Computed values

Compound; Case; Functional; Remark; Shift of the vacuum level by the adsorbate (relative to the adsorbate-free surface) [eV]
α-cristobalite SiO2(101) surface with 4.9 single silanol groups per nm²; adsorbed product of the step O-Hf(MeCp)2(OMe)* + H2O → O-Hf(MeCp)(OH)(OMe)* + MeCpH (earlier: Hf(MeCp)2Me(OMe) binds at O-H and loses Me as CH4), surface coverage 0.61 nm⁻²; r2SCAN on r2SCAN+rVV10 geometries; the product may have lower forms; -0.66
fluorinated monoclinic HfO2(-111), with 18.3 F per nm²; intact adsorbed acetylacetone (enol), coverage 0.76 per nm²; r2SCAN on r2SCAN+rVV10 geometries; "the surface is metastable, as it has a lower form; a bond of the surface opens"; -2.15
bare (0001) surface of α-Al2O3; adsorbed product of the step MoCl5 → MoCl4* + Cl*, surface coverage 0.73 nm⁻²; r2SCAN on r2SCAN+rVV10 geometries; the product may have lower forms; 0.87
AlN(10-10) with one NH2 adsorbed at each top-layer Al site and one H at each top-layer N site; adsorbed product of the step N-H* + Hf(NEtMe)4 → N-Hf(NEtMe)3* + HNEtMe, surface coverage 1.08 nm⁻²; r2SCAN on r2SCAN+rVV10 geometries; the product may have lower forms; 0.57
H-covered Si(100)-p(2×1) with all dimers doubly occupied (one H per dimer Si); intact adsorbed NbCl5, surface coverage 0.85 nm⁻²; r2SCAN on r2SCAN+rVV10 geometries; -; 0.34
amorphous InGaZnO4 with a surface OH density of 6.9 nm⁻²; reacted NF3 (split into FNO (with O from the slab, with no bond to the surface), F (on Ga and Zn) and F (on Ga)), surface coverage 0.86 nm⁻²; r2SCAN on r2SCAN+rVV10 geometries; "one small patch, and a learned potential made the glass; the surface is metastable, as it has a lower form; other products may be lower"; 0.27
(0001)-oriented β-Si3N4 with surface concentrations of 6.0 × 10¹⁴ NH2/cm² and 6.0 × 10¹⁴ NH/cm²; intact adsorbed BMe3, surface coverage 0.67 nm⁻²; r2SCAN on r2SCAN+rVV10 geometries; -; 0.89